Simulation summary

Crystal  Method  Remark  Defect formation energy at the boundary minus that of the same defect in bulk TaN [eV]
diffusion of the pair of substitutional Si and a vacancy on Ta sites along the (0001) twin boundary in WC-type TaN  RPBE  not checked against measurements; not relaxed in its magnetic state  -1.04